DFT results

Calculations on the step MoF<sub>5</sub>* + Zn* → MoF<sub>4</sub>* + ZnF* on Mo(110) with a preadsorbed Zn coverage of 14.3 nm⁻² (periodic surface cell of 1.12 square nanometres) with rev-vdW-DF2 (remark: the saddle has no imaginary mode on a rigid slab; the barrier may be too low, as DFT didn't follow the whole path; DFT didn't follow the whole path) yield a Mo-F separation at the saddle point for the dissociating bond of 2.17 Å, a length of the forming F-Zn bond in the transition state of 2.27 Å and a net charge on the adsorbate at the saddle point (Bader partitioning) of -1.23 e.
Calculations on MoF<sub>5</sub>* → MoF<sub>4</sub>* + F* on Cl-precovered, Si-terminated tetragonal MoSi<sub>2</sub>(112) (6.5 Cl/nm²) (periodic surface cell of 1.24 square nanometres) with rev-vdW-DF2 (remark: the surface itself rearranges; the layer rearranges into a higher form than its reference, and a lower one may exist; may include a further rebuilding of the surface) yield a Mo-F separation at the saddle point for the dissociating bond of 2.60 Å, a ν‡ (magnitude of the imaginary frequency, fixed slab) of 32 1/cm, a net charge on the adsorbate at the saddle point (Bader partitioning) of -1.87 e and a zero-point energy contribution to the forward activation barrier of 0.01 eV.